First-principles data

Formula, Functional, Remark, Result
Pt(001)–HfO2(100) (polar orthorhombic hafnia type) interface, r²SCAN+rVV10, -, interfacial distance 1.71 angstrom
vertical PtS2/MoTeSe heterostructure of monolayers, r²SCAN+rVV10, -, interface binding energy 16.09 meV Å⁻²; interlayer distance 3.386 angstrom; interface dipole (ID) 0.028 eV
"β-Ga2O3/β-(Al0.375Ga0.625)2O3 interface, coherently strained to (010)-oriented β-Al0.25Ga1.75O3", a dielectric-dependent hybrid + spin-orbit coupling, -, conduction-band offset (β-(Al0.375Ga0.625)2O3 minus β-Ga2O3) 0.765 eV; calculated E_g(β-Ga2O3) 5.107 eV; calculated E_g(β-(Al0.375Ga0.625)2O3) 5.848 eV
Sr0.5Pb0.5Sn0.25Ge0.75O3/SrHf0.25Ge0.75O3 on SrHf0.25Ge0.75O3(001), a dielectric-dependent hybrid + spin-orbit coupling, this method failed a lab check: barrier for electrons, conduction-band offset (SrHf0.25Ge0.75O3 minus Sr0.5Pb0.5Sn0.25Ge0.75O3) 1.945 eV
P4/mmm TaRu(101) on P-4m2 CdZnTe2(112) [zincblende (110)], r²SCAN+rVV10, -, smallest cross-interface atomic separation 2.48 angstrom; dipole-induced potential shift at the interface 0.81 eV
"crystalline Ti3WN4/amorphous Al2O3 interface, interfacial oxygen 7 nm⁻²", r²SCAN with HSE06 band edges, a learned potential made the glass; doubtful, Φ_Bp 2.569 eV
"crystalline Nb3Ru/amorphous HfSiO4 interface, interfacial oxygen 4.5 nm⁻²", r²SCAN with HSE06 band edges, a learned potential made the glass; doubtful, Φ_Bp 4.316 eV
"largely disordered PtTl/amorphous Al2O3 interface, interfacial oxygen 2 nm⁻²", r²SCAN with HSE06 band edges, a learned potential made the glass; doubtful, Φ_Bp 3.285 eV
Cm ScAl3N4(010) [wurtzite (11-20)] on Pna21 ZnGeN2(010), r²SCAN+rVV10 with HSE06 band edges, -, valence-band offset (ScAl3N4 minus ZnGeN2) -0.72 eV; conduction-band offset (ScAl3N4 minus ZnGeN2) 1.05 eV
Au(111)–pseudobrookite-structured Ta3N5(011) interface, r²SCAN+rVV10, -, interfacial distance 1.45 angstrom
hexagonal MoP(10-10)/mullite-type Bi2Al4O9(100), r²SCAN+rVV10, -, smallest cross-interface atomic separation 3.25 angstrom; dipole-induced potential shift at the interface 0.66 eV
tetragonal SrMoO4(001)/tetragonal Ba2OTe(001), r²SCAN+rVV10 with HSE06 band edges, -, valence-band offset (SrMoO4 minus Ba2OTe) -3.64 eV; conduction-band offset (SrMoO4 minus Ba2OTe) -0.87 eV
D0a Cu3Al(100)/cubic ZnSe(110), r²SCAN+rVV10, -, smallest cross-interface atomic separation 2.37 angstrom; dipole-induced potential shift at the interface 0.33 eV
orthorhombic Fe3Al2Si4(010)/NiAs-type RhTe(10-10), r²SCAN+rVV10, -, ideal work of separation (W_sep) 2.35 J/m^2; smallest cross-interface atomic separation 2.38 angstrom; contact potential difference -0.61 eV
Pt/CdSe(0001) Schottky junction, r2SCAN, -, interfacial energy γ 0.80 J/m^2
"β-Al0.75In0.5Ga0.75O3/β-(Al0.125Ga0.875)2O3 interface, coherently strained to (010)-oriented β-(Al0.125Ga0.875)2O3", a dielectric-dependent hybrid + spin-orbit coupling, -, conduction-band offset (β-(Al0.125Ga0.875)2O3 minus β-Al0.75In0.5Ga0.75O3) 0.308 eV; calculated E_g(β-Al0.75In0.5Ga0.75O3) 4.952 eV; calculated E_g(β-(Al0.125Ga0.875)2O3) 5.310 eV
Cu(100)/1L-SnSe2 contact, r²SCAN+rVV10 with HSE06 band edges, "the sheet didn't stay whole; this method failed a lab check: a barrier's change between two contacts, against spectra", Φ_Bn 0.098 eV; Φ_Bp 1.337 eV
tetragonal CuInS2(110)/tetragonal Ga2AsP(100) [zincblende (110)], HSE06, not checked against measurements, valence-band offset (CuInS2 minus Ga2AsP) -0.32 eV; conduction-band offset (CuInS2 minus Ga2AsP) -0.89 eV
"Mo5Si3/Si(111) Schottky junction, with Be segregation", r2SCAN, -, interfacial energy γ 1.29 J/m^2
cubic NiAl(110)/orthorhombic CsCuO(100), r²SCAN+rVV10, this method failed a lab check: work of separation, ideal work of separation (W_sep) 0.96 J/m^2
Al0.375Ga0.625Sb/In0.0625Ga0.9375Sb on InAs(001), HSE06 + spin-orbit coupling, -, conduction-band offset (In0.0625Ga0.9375Sb minus Al0.375Ga0.625Sb) -0.359 eV; valence-band offset (Al0.375Ga0.625Sb minus In0.0625Ga0.9375Sb) -0.189 eV; calculated E_g(Al0.375Ga0.625Sb) 1.064 eV; calculated E_g(In0.0625Ga0.9375Sb) 0.516 eV
face-centered cubic Th(100)/cubic ScN(100), r²SCAN+rVV10, -, smallest cross-interface atomic separation 2.53 angstrom; dipole-induced potential shift at the interface 0.34 eV
cubic TmMg(100)/hexagonal MoN(10-10), r²SCAN+rVV10, -, ideal work of separation (W_sep) 3.73 J/m^2; smallest cross-interface atomic separation 2.21 angstrom; contact potential difference -1.31 eV
vertical Bi2Te2Se/SnSe2 heterostructure of monolayers, r²SCAN+rVV10 with HSE06 band edges, this method failed a lab check: barrier for holes, valence-band offset (SnSe2 minus Bi2Te2Se) -0.773 eV
C54 RuAl2(101)/t-ZrO2(001), r²SCAN+rVV10 with HSE06 band edges, -, valence-band offset (RuAl2 minus ZrO2) 4.70 eV; conduction-band offset (RuAl2 minus ZrO2) -0.40 eV
"NiSi/Si(111) Schottky junction, with Ir segregation", r²SCAN with HSE06 band edges, this method failed its lab check, Φ_Bn 0.61 eV; Φ_Bp 0.51 eV
Co(0001) on MgF2(100) (rutile structure), r²SCAN+rVV10, this method failed a lab check: a work of adhesion's change between two substrates, separation work 0.42 J/m^2; work of adhesion (capped at twice the metal surface energy) 0.42 J/m^2; wetting angle θ 147 deg
hexagonal MoP(10-10)/low-pressure Mg3BN3(10-10), r²SCAN+rVV10, -, smallest cross-interface atomic separation 1.68 angstrom; dipole-induced potential shift at the interface 1.70 eV
Ca5Ge3 on Ge(001), r2SCAN, -, interfacial energy γ 0.13 J/m^2
NbGe2/CdSe(10-10) Schottky junction, r²SCAN with HSE06 band edges, this method failed a lab check: a barrier's change between two contacts on one III–V crystal; this method failed a lab check: a barrier's change between two nitrides or other such compounds on Si or Ge, Φ_Bn -0.28 eV; Φ_Bp 1.70 eV
SrHf0.75Sn0.25O3/PbHfO3 on PbHfO3(001), a dielectric-dependent hybrid + spin-orbit coupling, this method failed a lab check: barrier for electrons, conduction-band offset (PbHfO3 minus SrHf0.75Sn0.25O3) -1.746 eV
RhO2/α-Ga2O3(11-20) Schottky junction, r²SCAN with HSE06 band edges, this method failed its lab check, Φ_Bn 2.32 eV; Φ_Bp 2.30 eV